First-principles data

The (0001) surface plane of BaSr₂MgSi₂O₈ (space group P3̄m1) was studied in r2SCAN meta-GGA, where its surface energy equals 1.1 J/m2.

Within r2SCAN meta-GGA, Sc₃Mn₄Ge₄ (space group Immm) is found to have a bulk modulus of 92 GPa.

Within r2SCAN meta-GGA, Ba₂LuNbO₆ (space group Fm3̄m) is found to have a density of 7.19 g/cm³, an energy above competing phases of -85 meV/atom and a cohesive energy of 6.60 eV/atom.

Within r²SCAN+U, Ba₃Mn₂RuO₉ (space group R3m) is found to have a magnetic moment of 0.0 μB/atom.

Ba₃SrN₂F₂ (space group Cm) was studied in AFQMC on cohesion (against r²SCAN), where its correction by AFQMC to the cohesive energy equals -0.08 eV per atom.

Within r²SCANh, trithorium tetranitride (space group R3̄m) is found to have a formation energy of -1.9 eV/atom. In the lab, it shows a formation enthalpy of -1300 kJ/mol (298 K).

Mn3Ir5 (space group Cmmm) was studied in PBEsol+DMFT at 600 K with a fixed double counting, where its magnetic ions' share of the states at the poorer edge of the gap by DMFT, taken as 0 if there is no gap or a wide band sets it equals 0.00 %.

Within r2SCAN meta-GGA, the (101) surface plane of Al₂TeS₂ (space group I4₁md) (remark: may be polar) is found to have a surface energy of 0.7 J/m2.